Simulation summary

| Compound | Symmetry | measured | Method | Remark | Result |
|---|---|---|---|---|---|
| TaTiSi2 | Pmc21 | - | rev-vdW-DF2 | doubtful: it includes the strain energy of another functional's geometry | energy of formation -0.6 eV per atom |
| wurtzite AlSb | P6<sub>3</sub>mc, No. 186 | AlSb (F-43m): shear modulus 33 GPa (polycrystal, 298 K); AlSb (zincblende, F-43m): Young's modulus 79.4 GPa (isotropic polycrystal average) | PBEsol | - | shear modulus (Hill average) 28.00 GPa; Young's modulus (Hill average) 71.59 GPa; elastic constant C11 95.17 GPa; elastic constant C12 37.42 GPa; elastic constant C13 27.31 GPa |